Computed values

Q: What does r²SCAN give for the (110) orthorhombic Co3La2 surface (Cmce) (4.3 Å thick film) (remark: doubtful: it includes the strain energy of another functional's geometry)?
A: The surface energy is 0.61 J/m².

Task: estimate the GGA-PBE result for the (110) tetragonal NbTa2C3 surface (I4/mmm) (4.5 Å thick film).
Answer: surface energy 1.70 J/m²

Q: What does PET-MAD-S 1.6 (machine-learned potential) give for the (11-20) rhombohedral GeTe surface (10.4 Å thick film)?
A: The surface energy is 0.42 J/m².

Task: estimate the vdW-DF result for the (100) tetragonal Pd2CaAs2 surface (I4/mmm) (6.4 Å thick film) (remark: doubtful: it includes the strain energy of another functional's geometry).
Answer: surface energy 0.77 J/m²

Q: What does vdW-DF-cx give for the (100) surface of Mo2Re (Fmmm) (6.2 Å film)?
A: The surface energy is 3.58 J/m².

Task: estimate the GGA-PBE result for the (11-20) surface of Cd2SSe (P3m1) (8.6 Å film).
Answer: surface energy 0.25 J/m²

Q: What does WC give for the (001) cubic NiSbSe surface (P213) (9.0 Å thick film) (remark: doubtful: it includes the strain energy of another functional's geometry)?
A: The surface energy is 0.70 J/m².

Task: estimate the PET-OMAD-S (machine-learned potential) result for the (11-20) trigonal ordered Hg0.5Zn0.5Se surface (P3m1) (4.1 Å thick film).
Answer: surface energy 0.19 J/m²

Task: estimate the PBE+D3(BJ) result for the (11-20) surface of GaAlSb2 (R3m) (8.7 Å film) (remark: doubtful: it includes the strain energy of another functional's geometry).
Answer: surface energy 0.70 J/m²

Task: estimate the SevenNet-0+D3(BJ) (machine-learned potential) result for the (001) rock salt RbF surface (5.7 Å thick film).
Answer: surface energy 0.26 J/m²

Task: estimate the PET-OMat-S (machine-learned potential) result for the (100) monoclinic ordered W0.5Mo0.5Si2 surface (C2/m) (15.6 Å thick film).
Answer: surface energy 2.19 J/m²

Task: estimate the GGA-PBEsol result for the (010) surface of PbSO3 (P21/m) (10.6 Å film).
Answer: surface energy 0.36 J/m²

Task: estimate the GGA-PBE result for the (001) surface plane of vaesite (NiS2) (11.0 Å thick film) (remark: doubtful: it includes the strain energy of another functional's geometry).
Answer: surface energy 0.20 J/m²

Task: estimate the GGA-PBEsol result for the (100) tetragonal PdIrGe surface (P4/nmm) (5.7 Å thick film).
Answer: surface energy 1.67 J/m²

Task: estimate the GGA-PBE result for the (0001) hexagonal K3Sb surface (21.4 Å thick film) (remark: doubtful: it includes the strain energy of another functional's geometry).
Answer: surface energy 0.18 J/m²

Task: estimate the MACE-MPA-0 (machine-learned potential) result for the (010) surface of TiNbMo2 (Imm2) (6.7 Å film).
Answer: surface energy 2.42 J/m²

Task: estimate the GGA-PBE result for the (100) orthorhombic AlTi2As surface (Imm2) (6.9 Å thick film).
Answer: surface energy 1.43 J/m²

Q: What does GGA-PBE give for the (100) surface of Sr2Pt2Cd (Immm) (4.5 Å film) (remark: doubtful: it includes the strain energy of another functional's geometry)?
A: The surface energy is 0.63 J/m².

Q: What does GGA-PBEsol give for the (110) CsCl-type TiRu surface (4.3 Å thick film)?
A: The surface energy is 2.64 J/m².

Q: What does r²SCAN give for the (10-10) surface of Ta5NbN6 (P-62m) (9.0 Å film) (remark: doubtful: it includes the strain energy of another functional's geometry)?
A: The surface energy is 3.42 J/m².

Task: estimate the SevenNet-l3i5 (machine-learned potential) result for the (110) cubic MgNi surface (Pm-3m) (6.4 Å thick film).
Answer: surface energy 1.06 J/m²

Q: What does SevenNet-0 (machine-learned potential) give for the (001) monoclinic Bi2In2Ni3 surface (C2/m) (5.1 Å thick film)?
A: The surface energy is 0.22 J/m².

Q: What does GGA-PBE give for the (11-20) trigonal Zn2MgTe3 surface (P3m1) (8.7 Å thick film) (remark: doubtful: it includes the strain energy of another functional's geometry)?
A: The surface energy is 0.29 J/m².

Task: estimate the LDA result for the (11-20) trigonal NiTeSe surface (P3m1) (5.5 Å thick film) (remark: doubtful: it includes the strain energy of another functional's geometry).
Answer: surface energy 0.95 J/m²